Simulation summary

Compound	Symmetry	System	Functional	Electron affinity [eV]
rutile MgF2	P42/mnm	(101) surface, ending in F over Mg, from the bulk band edges	r2SCAN	1.3
Tl3PS4	Pnma	(010) surface, ending in Tl over S, from the bulk band edges	HSE06	2.6
Ca₄ZrTi₃Si₄O₂₀	P-1	(11-2) face, 4 O termination above 4 O and Ca₄ZrTi₃Si₄O₄, from the bulk band edges	HSE06	3.3
Ca₂MnTa₂O₈	C2/c	(100) face, a half-occupied layer of Mn termination above O, from the bulk band edges	r²SCAN+U	1.8